LAK + defect scattering theory predicts that Ni vacancy in Ni3Si [Pm-3m] (remark: not checked against measurements) has a residual resistivity in the dilute limit of 23.7 μΩ cm per at.%.